formula & space group & method & result \\
\hline
InSb$_2$S$_4$Cl & C2/m & r²SCAN+rVV10 & net magnetic moment 0.00 μB/atom \\
NiP$_8$ & P1 & r2SCAN & volume 18.1 Å³/atom \\
Li$_2$TiP$_2$ & P$\bar{3}$m1 & r2SCAN & formation energy -0.90 eV/atom \\
K$_3$Tl$_3$As$_2$ & Cmmm & r2SCAN & net magnetic moment 0.00 μB/atom \\
Ca2HfTiN4 & Pmm2 & r²SCAN+rVV10 with independent particles and HSE06's gap, where absorption reaches 1 per μm & photon energy at which absorption reaches 1 per μm 2.18 eV \\
PbBeF$_4$ & I4$_1$/a & r2SCAN & electronic permittivity by r2SCAN 2.72 \\
NaSc(CN2)2 & P2/m & r2SCAN & electronic permittivity 4.20 \\
Ti$_3$Rh$_5$ & Pbam & r2SCAN & density 9.52 g/cm³; energy above competing phases -45 meV/atom; cohesive energy 5.99 eV/atom; states at Fermi level 0.49 per eV per atom \\
ZrNbP & Pnma & r2SCAN & width of the hyperbolic range of photon energy 0.00 eV; chroma C* 4; lightness L* 79; redness a* -1; yellowness b* 3; least plasma energy over polarisations 3.00 eV \\
LiTb$_3$GeTe$_3$ & Pm$\bar{3}$m & r2SCAN & formation energy -1.46 eV/atom \\
Ti2BC & R-3m & PBEsol, fully quasi-harmonic & mean linear thermal expansion at 300 K in the full quasi-harmonic approximation by PBEsol 5.5 10⁻⁶/K \\
AgLaTe2 & P-421m & HSE06 & calculated least direct gap 1.66 eV \\